When gaseous SiI4⁻ (doublet, anion of: silicon tetraiodide) is calculated with ωB97X-D3(BJ), the charge on the Si atom from Hirshfeld population analysis (HPA) is 0.06 e, the Hirshfeld q_min(I) is -0.32 e, the max. Hirshfeld charge on one I atom is -0.21 e, the Hirshfeld ρ_s(Si) is 0.31, the minimum I atomic spin population (Hirshfeld) is 0.07 and the highest Hirshfeld atomic spin density on any I atom is 0.28.
We ran transition-state theory on r²SCAN+rVV10 on Mo(CO)6 adsorbed on a full inhibitor layer of bis(dimethylamino)dimethylsilane (bound by SiMe2(NMe2)2 → SiC6H17N2* + ½ H2; 2.0 per nm²), less one molecule per cell, on pristine Mo(110) (1.54 nm² cell) (remark: not checked against measurements; with estimated vibrations) and found that its log10 of the first-order rate constant for molecular desorption in s⁻¹ at 150 °C is 11.8.
We ran LAK on r²SCAN geometries on a Zn atom (neighbours O at 1.92, 1.99, 2.25 and 2.37 Å; H at 1.72 Å; nearest metal Ga at 3.03 Å; 1.72 Å from the defect) at an O vacancy holding one H (charge +1; as H on metal; the missing O was bonded to 3 In and 1 Zn; nearest metals Zn at 2.1 Å, In at 2.1 Å, In at 2.6 Å, In at 2.8 Å and Ga at 3.0 Å) in InGaZnO4 (amorphous) (remark: such values missed their lab check; a learned potential made the glass; the structure isn't a minimum in HSE06) and found that its ⁶⁷Zn quadrupole coupling constant (C_Q) is 24.9 MHz and its EFG asymmetry parameter η is 0.24.
We ran rev-vdW-DF2//r²SCAN+rVV10 on the reaction Ge2H6(g) → GeH3* + GeH3* (dissociative adsorption) at two neighbouring rebonded atoms at a step's foot (bare Si and bare Si) on otherwise H-saturated Si(001)(2×1) containing rebonded SB steps (4.73 nm² cell) (remark: r2SCAN+rVV10 missed its lab check on barriers; other bonds change too; the product isn't quite the equation's) and found that its E_a,rev is 1.29 eV.
We ran a collision-limit estimate on ωB97M(2)//PBE0-D3(BJ) on the gas-phase reaction Ru(C6H6)(chd) → Ru(C6H6) + chd (chd: 1,3-cyclohexadiene) (remark: not checked against measurements; far from the other functionals) and found that its log₁₀ of the upper-bound high-pressure-limit rate coefficient in s⁻¹ at 200 °C is -23.7, its log₁₀ of the upper-bound high-pressure-limit rate coefficient in s⁻¹ at 300 °C is -16.0 and its log₁₀ of the upper-bound high-pressure-limit rate coefficient in s⁻¹ at 400 °C is -10.7.
When Ti(OiPr)4 adsorbed on hydroxylated monoclinic HfO2(-111), with 2.3 terminal OH, 2.3 bridging OH and 2.3 H2O per nm² (coverage 0.57 per nm², intact) is calculated with r²SCAN+rVV10 (remark: not checked against measurements; a bond of the surface opens), the binding energy to the surface (negative if bound) is -2.59 eV.
When a Cl atom (in Cl3Mo; bonded to Mo, and to 2 W of the surface) of the adsorbed product of the step MoCl4* → MoCl3* + Cl* (earlier: MoCl5 dissociates at its bond to Cl) on bare W(110) surface (coverage 0.88 per nm²) is calculated with RPBE ΔSCF on r²SCAN+rVV10 geometries (remark: not checked against measurements; the product may have lower forms), the Cl 2p3/2 binding energy shift relative to Cl bonded to H in gas-phase HCl (work function of the adsorbate-free surface added) is -3.82 eV.
We ran RPBE on interstitial O in Nb (space group Im-3m) (in the lowest form on its migration path) (remark: the same calculation in PBEsol missed its lab check) and found that its algebraically smallest eigenvalue of P_ij, the elastic dipole tensor (positive if the crystal expands) is 5.6 eV, its intermediate eigenvalue of the elastic dipole tensor (positive for lattice expansion) is 5.6 eV and its maximum eigenvalue of the elastic dipole tensor P_ij (positive = expansive) is 12.8 eV.
When an In atom (bonded to 5 O; 3.86 Å from the defect) at an O vacancy holding one H (charge -1; as H on metal; the missing O was bonded to 1 In and 3 Zn; nearest metals Zn at 1.5 Å, Zn at 1.8 Å, In at 2.0 Å, Zn at 2.5 Å and Zn at 3.1 Å) in amorphous In-Zn oxide (In:Zn = 1:3) is calculated with HSE06 on r²SCAN geometries (remark: such values missed their lab check, which had only other elements; a learned potential made the glass; it may ionize in a larger cell; metals trap two of the electrons, and in HSE06 such forms are almost never as stable as charge +1), the ¹¹⁵In nuclear quadrupole coupling constant (C_Q) is 251 MHz.
When GaN (space group P6_3mc) doped with 6.1×10²⁰ cm⁻³ of Ge replacing 1.39% of the Ga atoms (periodic array of neutral dopants, at the undoped r2SCAN lattice, no spin-orbit coupling) is calculated with LAK on r²SCAN geometries (remark: not checked against measurements), the free electrons per dopant is 1.
When a strontium substitutional on gallium in zinc-blende gallium arsenide (charge -1, Sr relaxed off the site) is calculated with r²SCAN + T-matrix (remark: not checked against measurements; the defect's scattering is probably a little low; a weak resonance can come from the cell's size; rough, as an atom is too loosely held to be harmonic), the phonon frequency at the scattering resonance is 1.0 THz.
When an O atom (bonded to 3 In and 1 Zn; 3.23 Å from the defect) at an O vacancy (charge +2; the missing O was bonded to 3 In and 1 Zn; nearest metals Zn at 2.1 Å, In at 2.5 Å, In at 2.8 Å, In at 2.9 Å and Zn at 3.2 Å) in amorphous 5:1:3 indium-gallium-zinc oxide is calculated with r2SCAN meta-GGA (remark: such values missed their lab check; a learned potential made the glass; includes a lasting rearrangement of the glass), the ¹⁷O quadrupole coupling constant (C_Q) is -2.50 MHz and the EFG asymmetry parameter η is 0.67.
When HF adsorbed on hydroxylated MgO(111), with 13.1 bridging OH per nm² (coverage 1.09 per nm², intact) is calculated with r²SCAN+rVV10 (remark: not checked against measurements; at best metastable, as a reacted form is lower in r2SCAN+rVV10), the binding energy to the surface (negative if bound) is -0.88 eV.
We ran PBEsol on rescaled r²SCAN geometries on a substrate-free layer, 1.07 nm thick, parallel to the (0001) plane of hexagonal Ru (ruthenium) (space group P63/mmc) (5 atomic layers) and found that its Fermi-level DOS per atom is 1.19 states/(eV atom).
We ran RPA@PBEsol on r²SCAN+rVV10 geometries on an antiparallel bilayer of boron phosphide on WS2 in AbA Cb stacking (sites lettered from the bottom, anions in capitals, strained to a common lattice) (remark: not checked against measurements; sensitive to the layer spacing, which this method didn't relax) and found that its energy relative to AbA Ba stacking is -22.66 meV per unit cell.
We ran r²SCAN on HSE06 geometries on the nitrogen-nitrogen pair (N_O–N_O) in α-quartz silica (charge +1, spin 1/2, about C1 symmetry, nucleus: Si with 3 O at 1.58 to 1.61 Å and 1 N at 1.81 Å, 1.81 Å from the atom with the most spin) and found that its local spin population from Voronoi analysis is 0.004 electrons.
When a C vacancy near the interface of SiO2 on 4H-SiC(11-20) (3.8 Å into the 4H-SiC from interface 2, at a site bonded to 4 Si) is calculated with HSE06 hybrid DFT (remark: one site in one model), the total spin magnetic moment (q = -1) is 1 μB, the shortest Si···Si separation across the vacancy, charge state -1 is 2.54 angstrom and the largest Hirshfeld atomic magnetic moment, on Si, in charge state -1 is 0.32 μB.
When I⁻ formation from gas-phase GaI⁻ by Ga atom loss is calculated with ωB97M-V//ωB97X-D3(BJ) (remark: not checked against measurements), the ΔE of dissociation at 0 K is 0.90 eV.
We ran r²SCAN with semicore states on an O atom (bonded to 2 In and 1 Ga at 1.84 to 2.15 Å) in amorphous 3:1:2 indium-gallium-zinc oxide (defect-free, quenched sample 7) (remark: such values missed their lab check; a learned potential made the glass) and found that its ¹⁷O quadrupole coupling constant (C_Q) is 3.58 MHz.
When an O atom (bonded to 2 Si at 1.64 to 1.67 Å with an angle of 94°; 4.2 Å into the amorphous SiO2 from the electrode's outer plane) in a stack of sandwich of non-crystalline SiO2 between TiN(001) slabs (oxygen content raised by 1.7 atoms per nm²) is calculated with LAK ΔSCF on r²SCAN geometries (remark: atoms' shifts narrowly missed their lab check; one small model of the interface; the shift's zero is unsure by a few tenths of an eV), the O 1s CLS vs. mean BE in a-SiO2 at 3–5.5 Å from the metal is -0.21 eV.
We ran ωB97M-V//ωB97X-D3(BJ) on gaseous SnH2(SiH3)⁻ (anion of: dihydrido(silyl)tin) and found that its spin multiplicity of the ground state is 1.
When a lead substitutional on silicon in 4H-silicon carbide (space group P63mc) (4H polytype, hexagonal (h) Si site, neutral, 1e20 defects/cm³, averaged over directions) is calculated with r²SCAN + T-matrix and Boltzmann transport (remark: this method missed its lab check), the phononic thermal conductivity k_ph at 200 K is 181 W m⁻¹ K⁻¹, the phononic thermal conductivity k_ph at 400 K is 111 W m⁻¹ K⁻¹ and the phononic thermal conductivity k_ph at 600 K is 81.7 W m⁻¹ K⁻¹.
When the short-circuited Pt/PbTiO3/Pt heterostructure (tetragonal P4mm film, all layers (001)-oriented) (17 cation planes thick, ending in PbO, fcc Pt strained to fit the film, abrupt single-domain model, with Sr in place of all the outermost cations at its top interface) is calculated with LDA on r²SCAN+rVV10 geometries (remark: not checked against measurements), the excess energy of the P↑ state over the P↓ state is 0.16 J/m².
When the gas-phase dissociative ionization e⁻ + GaCl(OiPr) → GaCl + OiPr⁺ (rearranged) + 2 e⁻ is calculated with PBE0-D3(BJ)//ωB97X-D3(BJ) (remark: not checked against measurements), the 0 K thermochemical threshold energy is 7.15 eV.